When the product complex of the gas-phase abstraction RuCl2(CO)3 + SiH3 → RuCl(CO)3 + SiH3Cl (doublet) is calculated with ωB97X-D3(BJ), the Ru-Cl distance (bond that the reaction breaks) is 2.68 Å, the Ru-Cl Mayer bond order (bond that the reaction breaks) is 0.32, the Si-Cl distance (bond that the reaction forms) is 2.10 Å and the Si-Cl Mayer bond order (bond that the reaction forms) is 0.96.
When the gas-phase adduct of RuCl2(CO)3 with Si2H6 preceding the silylation step that forms Ru(SiH3)Cl(CO)3 and SiH3Cl (total electron spin 0) is calculated with ωB97X-D3(BJ), the Ru-Cl distance (bond that the reaction breaks) is 2.38 Å, the Ru-Cl Mayer bond order (bond that the reaction breaks) is 0.84, the Si-Si distance (bond that the reaction breaks) is 2.32 Å, the Si-Si Mayer bond order (bond that the reaction breaks) is 0.94, the Ru-Si distance (bond that the reaction forms) is 2.84 Å and the Ru-Si Mayer bond order (bond that the reaction forms) is 0.25.
We ran ωB97X-D3(BJ) on the gas-phase silylation RuCl4 + SiH4 → Ru(SiH3)Cl3 + HCl (remark: a ground state's spin is unsure) and found that its Ru-Cl distance (reacting bond in the first reactant) is 2.16 Å, its Ru-Cl Mayer bond order (reacting bond in the first reactant) is 1.10 and its Hirshfeld charge on the Ru in the first reactant is 0.51 e.
We ran ωB97X-D3(BJ) on gaseous RuCl2⁻ (quartet, anion of: ruthenium dichloride) and found that its Ru-Cl distance (center to ligand) is 2.312 Å and its Cl-Ru-Cl angle is 180 degrees.
We ran ωB97X-D3(BJ) on the gas-phase reaction Ru(C2H5)Cp(CO)2 + SiCl(OSiH3)3 → RuCpCl(CO)2 + Si(OSiH3)3(CH2CH3) (second reactant: a molecular model of a chloride; surface modeled: silica) and found that its Ru-Cl distance (new bond in the first product) is 2.37 Å, its Ru-Cl Mayer bond order (new bond in the first product) is 0.89, its Hirshfeld charge on the Ru in the first product is 0.33 e, its Si-C distance (new bond in the second product) is 1.84 Å, its Si-C Mayer bond order (new bond in the second product) is 1.16 and its Hirshfeld charge on the Si at the reaction site in the second product is 0.56 e.
We ran ωB97X-D3(BJ) on gaseous RuCl2(CO)⁺ (quartet, cation of: carbonyldichlororuthenium) (remark: a ground state's spin is unsure) and found that its Ru-Cl distance (center to ligand) is 2.162 Å, its Ru-C distance is 1.943 Å, its C-Ru-Cl angle is 96 degrees and its Cl-Ru-Cl angle is 169 degrees.
When the activated complex through which RuCl2(CO)3 and BH3 exchange ligands in the gas phase to form RuHCl(CO)3 and BH2Cl (singlet pathway, elementary step 2 of 2) is calculated with ωB97X-D3(BJ), the Ru-Cl distance (bond that the reaction breaks) is 2.51 Å, the Ru-Cl Mayer bond order (bond that the reaction breaks) is 0.38, the B-H distance (bond that the reaction breaks) is 2.44 Å, the B-H Mayer bond order (bond that the reaction breaks) is 0.05, the Ru-H distance (bond that the reaction forms) is 1.61 Å and the Ru-H Mayer bond order (bond that the reaction forms) is 0.84.
When gaseous RuCl(OH)⁺ (quartet, cation of: chloro(hydroxo)ruthenium) is calculated with ωB97X-D3(BJ), the Ru-Cl distance is 2.125 Å, the Ru-O distance is 1.783 Å and the Cl-Ru-O angle is 119 degrees.
We ran ωB97X-D3(BJ) on a ligand-transfer intermediate in the gas-phase reaction RuCl2(CO)3 + AlH3 → RuHCl(CO)3 + AlH2Cl (singlet, both breaking and forming bonds present) and found that its Ru-Cl distance (bond that the reaction breaks) is 2.46 Å, its Ru-Cl Mayer bond order (bond that the reaction breaks) is 0.51, its Al-H distance (bond that the reaction breaks) is 1.80 Å, its Al-H Mayer bond order (bond that the reaction breaks) is 0.34, its Ru-H distance (bond that the reaction forms) is 1.68 Å and its Ru-H Mayer bond order (bond that the reaction forms) is 0.56.
We ran ωB97X-D3(BJ) on gaseous RuCl(CO)4⁺ (singlet, cation of: tetracarbonylchlororuthenium) and found that its Ru-Cl distance is 2.265 Å, its shortest Ru-C distance (center to ligand) is 1.866 Å, its longest Ru-C distance (center to ligand) is 2.014 Å, its smallest C-Ru-C angle is 89 degrees, its largest C-Ru-C angle is 172 degrees and its smallest C-Ru-Cl angle is 86 degrees.
When gaseous RuCl2(CO)2 (name: dicarbonyldichlororuthenium) is calculated with ωB97X-D3(BJ), the Ru-Cl distance (center to ligand) is 2.278 Å, the Ru-C distance (center to ligand) is 1.812 Å, the C-Ru-C angle is 88 degrees, the C-Ru-Cl angle is 100 degrees and the Cl-Ru-Cl angle is 153 degrees.
When the gas-phase abstraction RuCl2(CO)3 + H → RuCl(CO)3 + HCl is calculated with ωB97X-D3(BJ), the Ru-Cl distance (reacting bond in the first reactant) is 2.31 Å, the Ru-Cl Mayer bond order (reacting bond in the first reactant) is 0.95 and the Hirshfeld charge on the Ru in the first reactant is 0.39 e.